Computed values

an extra H atom in amorphous Ta4N5 (mean over cells, at the highest saddle of the easiest endless path) was studied in r2SCAN meta-GGA (remark: a learned potential made the glass), where its distance from H to the nearest host atom equals 1.44 Å and its coordination number of H equals 3.7.
an excess hydrogen atom in a-Ta2N (mean over cells, at the highest saddle of the easiest endless path) was studied in r2SCAN meta-GGA (remark: a learned potential made the glass), where its distance from H to the nearest host atom equals 1.89 Å and its coordination number of H equals 4.3.
Within r2SCAN meta-GGA, an extra H atom in amorphous Ti35Al15N50 (mean over cells, at the most stable site) (remark: a learned potential made the glass) is found to have a distance from H to the nearest host atom of 1.81 Å and a coordination number of H of 3.3.
Within r2SCAN meta-GGA, an excess hydrogen atom in a-Ti60Ni40 (mean over cells, at the highest saddle of the easiest endless path) (remark: a learned potential made the glass) is found to have a distance from H to the nearest host atom of 1.61 Å and a coordination number of H of 4.3.